Ca2NiV2O9 (P-1), element: O by r²SCAN+U -> surface oxygen vacancy formation energy 0.65 eV